We ran GGA-PBEsol on ZnP2 [Pna2_1, orthorhombic] and found that its m_e* is 0.49 m0.

When B4PAsSb2 [R3m, rhombohedral] is calculated with GGA-PBEsol, the m_e* is 0.32 m0.

When Na2TeI6 [R-3] is calculated with PBEsol+D3, the m_e* is 1.43 m0.

We ran r2SCAN+D4 on Rb2TeCl2Br4 [I4/m, tetragonal] (remark: doubtful) and found that its m_e* is 0.45 m0.

When CaSr2Se3 [Cmcm, orthorhombic] is calculated with r²SCAN (remark: doubtful), the m_e* is 0.55 m0.

When ZnSbI [Cmcm, orthorhombic] is calculated with PBEsol+D3(BJ), the m_e* is 0.15 m0.

When Al5NP4 [Imm2] is calculated with GGA-PBEsol, the m_e* is 0.41 m0.

We ran vdW-DF2 on ZnPbSe2 [P6_3mc, hexagonal] and found that its m_e* is 0.26 m0.

We ran GGA-PBEsol on ordered Mg0.4Zn0.6Se0.8Te0.2 [Cm, monoclinic] and found that its m_e* is 0.11 m0.

We ran GGA-PBEsol on CuAg2FrS2 [C2/m, monoclinic] and found that its m_e* is 0.44 m0.

When ordered CuAlSeTe0.5S0.5 [P1, triclinic] is calculated with HSE12, the m_e* is 0.22 m0.

We ran DFT-LDA on a 2D sheet of HgTeCl [P-1, triclinic] (4-layer slab) and found that its m_e* is 0.17 m0.

We ran r²SCAN on HfBi2SrSO5 [P1, triclinic] and found that its m_e* is 0.78 m0.

When Ga6P5Sb [Cm] is calculated with GGA-PBEsol (remark: doubtful), the m_e* is 0.25 m0.

We ran DFT-LDA on AgRb5As2 [R-3m, rhombohedral] (remark: doubtful: the gap is so narrow that the bands may be inverted) and found that its m_e* is 0.14 m0.

When ordered Mg0.25Zn0.75Ge0.5Si0.5O3 [P1, triclinic] is calculated with vdW-DF-C09, the m_e* is 0.37 m0.

We ran DFT-LDA on Sr2SiO4 [I4/mmm, tetragonal] and found that its m_e* is 0.53 m0.

We ran r²SCAN on Ge2Sn4S4TeSe [Cm, monoclinic] and found that its m_e* is 0.31 m0.

We ran rVV10 on a sheet of CdSnSCl2 [Cmcm] (1 layer) and found that its m_e* is 0.64 m0.

We ran GLLB-SC on Zn3SSe2 [Cc, monoclinic] and found that its m_e* is 0.14 m0.

We ran GGA-PBEsol on CdNa2SiSe4 [I-4, tetragonal] and found that its m_e* is 0.22 m0.

We ran r²SCAN on RbNaPb2As2 [P3m1] and found that its m_e* is 0.30 m0.

We ran rVV10 on Cu2MoSe4 [I-42m] and found that its m_e* is 1.15 m0.

When FePSe [P2_1/c, monoclinic] is calculated with r²SCAN (remark: doubtful: the gap is so narrow that the bands may be inverted), the m_e* is 1.76 m0.

When CsPbCl2Br [P4/mbm] is calculated with r²SCAN, the m_e* is 0.26 m0.

When a 2D sheet of ordered In0.25Ga0.75Se [P2/m, monoclinic] (1-layer slab) is calculated with PBEsol+D3(BJ), the m_e* is 0.15 m0.

When AuRbSeS2 [C2/c, monoclinic] is calculated with MS0, the m_e* is 0.63 m0.

We ran optPBE-vdW on SnTi2O6 [P-31m, trigonal] and found that its m_e* is 0.82 m0.

When GaHgCdLiTe4 [I-4, tetragonal] is calculated with TASK, the m_e* is 0.18 m0.

When ordered In0.25Ga0.25Al0.5P0.5As0.5 [Cm, monoclinic] is calculated with GGA-PBEsol, the m_e* is 0.17 m0.

When BaZrO3 [R-3] is calculated with GGA-PBEsol, the m_e* is 0.51 m0.

We ran r²SCAN on InAl5N5As [Cm, monoclinic] and found that its m_e* is 0.25 m0.